First-principles data

When Al8C3Ge3 [C2/m, #12] is calculated with GGA-PBEsol, the volume is 15.9 Å³/atom.

When Re2WTaTe8 [Pm, #6] is calculated with PET-OMat-S (machine-learned potential) (remark: doubtful: it includes the strain energy of another functional's geometry), the energy of formation is -0.11 eV/atom.

When TaMoCo6 [P-6m2, #187] is calculated with GGA-PBEsol, the density of states within about 0.2 eV of the Fermi level is 0.965 states/eV per atom.

When PbSi2C2Sn [Imm2, #44] is calculated with WC (remark: doubtful: it includes the strain energy of another functional's geometry), the energy of formation is 0.29 eV/atom.

When Eu2SnBi3 [P6_3/mmc, #194] is calculated with PBE+U, the net moment is 2.40 μB/atom.

We ran HSE06 on delafossite CuAlO2 [R-3m, #166] and found that its calculated smallest direct gap is 4.131 eV.

When ordered Ge0.5Si0.5O2 [C2, #5] is calculated with GGA-PBEsol, the shortest distance from Si to its first shell of neighbours is 1.618 Å and the longest distance from Si to its first shell of neighbours is 1.629 Å.

We ran GGA-PBEsol on Sc2FeO3S [P-6m2, #187] (ferromagnetic) and found that its net moment is 0.55 μB/atom.

We ran GGA-PBEsol on Y2AlVO7 [Cm, #8] (keeping the Y2GaVO7 lattice) and found that its mean distance to the nearest neighbour is 1.830 Å and its mean distance from the Al site to its 4 nearest neighbours is 1.794 Å.

We ran MACE-MPA-0 (machine-learned potential) on Cs4InVP4 [I222, #23] and found that its shear modulus (Hill average) is 6.76 GPa, its Young's modulus (Hill average) is 18.43 GPa, its Poisson's ratio (Hill average) is 0.363, its longitudinal speed of sound in a polycrystal is 2.848 km/s, its transverse speed of sound in a polycrystal is 1.320 km/s and its elastic Debye temperature is 135.1 K.

When Pb3ZrTi2O9 [Pm, #6] (uniaxial [010] strain of -0.5%) is calculated with HSE06, the calculated band gap is 3.32 eV.

We ran GGA-PBE on Cd2ZnS2Se [Imm2, #44] (biaxial ε_∥ = -0.8%, (010) plane) and found that its volume is 25.0 Å³/atom.

When W2Mo2Se7Te [Pm] (-2% biaxial strain in the (001) plane) is calculated with PBE0@PBE, the calculated smallest direct gap is 1.962 eV.

When Pb2CuZnO4 [P4/mmm, #123] (keeping the Pb2CuCdO4 lattice) is calculated with LDA, the density of states within about 0.2 eV of the Fermi level is 0.099 states/eV per atom.

We ran GGA-PBEsol on Sb2V2P3Cl3 [Pmm2, #25] (at 1.5 gigapascals) and found that its net moment is 0.37 μB/atom.

We ran LDA on ordered In0.5Al0.5O [R-3m, #166] and found that its density of states within about 0.2 eV of the Fermi level is 0.112 states/eV per atom.